compound	symmetry	theory	result
VMg₇O₈	No. 166	r2SCAN+U	mass density 3.86 g/cm3; formation energy ΔE_cp relative to the most competing phases 1 meV atom⁻¹
In₇Si	No. 6	r2SCAN meta-GGA	mass density 6.57 g/cm3; cohesive energy 2.68 eV/atom; electronic density of states at the Fermi level N(E_F) 0.34 per eV per atom